DFT results

At the r2SCAN+rVV10 level, NH<sub>3</sub> on bare CoSi<sub>2</sub>(111) terminated by a Si-Co-Si trilayer (undissociated, 0.91 molecules/nm²) shows a deformation energy of the surface of 0.06 eV, an E(adsorbate in adsorbed geometry) − E(relaxed free adsorbate) of 0.02 eV, an E<sub>int</sub> between the deformed adsorbate and surface of -1.27 eV, a dispersion component of the adsorption energy from the nonlocal correlation functional of -0.16 eV, a ΔZPE of adsorption of 0.13 eV and a highest adsorbate harmonic frequency of 3501 1/cm.
At the HSE06 on r2SCAN+rVV10 geometries level, R3c-LiNb<sub>0.250</sub>Ta<sub>0.750</sub>O<sub>3</sub>, 180° wall on (11-20) (the Y wall, one random arrangement of 220 sites) (remark: not checked against measurements) shows a σ<sub>DW</sub> of 99 mJ/m² and an average activation energy per unit wall area for moving a flat domain wall by one step of 23 mJ/m².
According to r2SCAN meta-GGA, a Mo interstitial defect in α-quartz GeO<sub>2</sub> (No. 152) has a Mo–O nearest-neighbour bond length for charge 0 of 1.94 angstrom, a Mo–O nearest-neighbour bond length for charge -1 of 1.89 angstrom and a Mo–O nearest-neighbour bond length for charge -2 of 1.96 angstrom.
According to HSE06 (relaxed in HSE06), O_i in a-In-Ga-Zn-O (In:Ga:Zn = 1:3:6) (at the position where it settles into a peroxide moiety at charge 0, one O threefold coordinated by Zn at 1.92, 1.95 and 2.24 Å, the other twofold at 1.98 and 2.10 Å) (remark: a learned potential made the glass; not checked against measurements, and a related check on crystals missed; one site in one model; includes a lasting rearrangement of the glass) has an effective correlation energy U of -0.90 eV.
According to r2SCAN+rVV10, a 5-atom Cu nanocluster on a bare rutile TiO<sub>2</sub>(110) support (lowest-energy 3D or upright configuration) (remark: depends on the slab's thickness) has a smallest Cu-Cu separation within the cluster of 2.29 angstrom, a d<sub>min</sub> to surface O of 1.93 angstrom, a net atomic charge summed over the cluster, Bader method of 1.15 e, a net spin magnetisation of the cluster by Hirshfeld partitioning of 0.0 Bohr magnetons and an adhesion energy from a single-point free-cluster reference at the supported geometry (positive if bound) of 5.05 eV.
According to DFT (PBEsol), Va<sub>Ga</sub>-mediated B<sub>Ga</sub> diffusion in ZB GaAs (path: the lowest for long-range travel, charge -3) has a migration barrier E<sub>m</sub> of 2.79 eV.
At the r2SCAN on HSE06 geometries level, a pair made of a substitutional B dopant and a substitutional Au dopant in diamond cubic Si (No. 227) (charge state 0, total spin 1, approximate point group C1) (remark: the ground state is unsure) shows a total spin population on the Au atoms of 0.30 electrons, a total spin population on the B atoms of 0.32 electrons and a total spin population on the Si atoms of 1.39 electrons.
At the rev-vdW-DF2//r2SCAN+rVV10 level, the reaction O(surface) + 2 HCl(g) → 2 Cl(surface) + H2O(g) on initially bare NiO(100), after replacing 0.7 O per nm² by 2 Cl each (A = 1.38 nm² per surface cell) (remark: not checked against measurements) shows a mean energy of reaction for building up this coverage from zero of -1.48 eV.
At the B2GP-PLYP-D3(BJ)//ωB97X-D3(BJ) level, the gas-phase dissociation GaMe(iPr) → Ga(iPr) + CH3 (remark: not checked against measurements) shows an energy required to break the bond at T = 0 K of 1.42 eV.
According to CCSD(T)//ωB97X-D3(BJ), the gas-phase dissociative electron attachment e⁻ + SnH3Me → SnH2Me + H⁻ (remark: not checked against measurements) has a thermodynamic energy threshold E<sub>thr</sub> at 0 K of 2.52 eV.
According to transition-state theory on HSE06-D3(BJ) on r2SCAN+rVV10 geometries, a single N atom on a pristine freestanding hexagonal SiO<sub>2</sub> bilayer (remark: not checked against measurements; the atom probably desorbs more easily than it passes; rough, by a factor of ten or more; no tunnelling) has a decimal logarithm of the 25 °C crossing rate in s⁻¹ over the through-sheet barrier from the as-landed state of 4.0 and a decimal logarithm of the 400 °C crossing rate in s⁻¹ over the through-sheet barrier from the as-landed state of 7.9.
According to ωB97X-D3(BJ), gaseous Mo(CO)5(PH3) (name: pentacarbonyl(phosphine)molybdenum) has a zero point energy (ZPE) of 1.902 eV.
At the r2SCAN+rVV10 level, a 6-atom Pd cluster on bare AlN(10-10) (lowest flat-lying form) shows a smallest Pd-Pd separation within the cluster of 2.55 angstrom, a d<sub>min</sub> to surface N of 2.01 angstrom, a net atomic charge summed over the cluster, Bader method of -1.43 e, a net spin magnetisation of the cluster by Hirshfeld partitioning of 0.0 Bohr magnetons and an adhesion energy from a single-point free-cluster reference at the supported geometry (positive if bound) of 11.60 eV.
At the r2SCAN+rVV10 level, perovskite SrTiO<sub>3</sub> with 1 Sr replaced by La and 1 Ti by Al in a supercell of 4 formula units (lowest-energy arrangement considered, +2% biaxial epitaxial strain, (001) film, SG P1) (remark: not checked against measurements; for one orientation of the dopants) shows a ⟨Sr–X⟩ bond length of 2.741 angstrom, a min. Sr bond length of 2.590 angstrom, a Sr effective coordination number of 11.3, a maximum Sr displacement from the ideal position of 0.07 angstrom, a ⟨La–X⟩ bond length of 2.679 angstrom and a min. La bond length of 2.533 angstrom.
At the r2SCAN+rVV10 level, one Li atom on a perfect, vacancy-free 1T-PtS<sub>2</sub> ML sheet (freestanding) (as adsorbed, periodic sheet model with 48 atoms) (remark: the spin state depends on the k-mesh) shows a highest occupied eigenvalue aligned to the electrostatic vacuum potential on the atom's side of -4.44 eV and an E<sub>LUMO</sub> − E<sub>vac</sub> (atom side) of -4.11 eV.
According to ωB97M-V/SMD//B3LYP-D4 with no outer waters, [Ga(C<sub>2</sub>H<sub>4</sub>NO<sub>2</sub>)(H<sub>2</sub>O)<sub>4</sub>]2+ in water (octahedral, singlet, ligand bound by 1 amine N and 1 carboxyl O; ligand, in any protonation state: glycinate) has a Ga-O(carboxyl) bond order (Wiberg) of 0.48, a Wiberg bond index (WBI) for Ga–N(amine) of 0.45, a lowest Ga–O(H2O) WBI of 0.37 and a Ga–H₂O Wiberg bond order (highest value) of 0.40.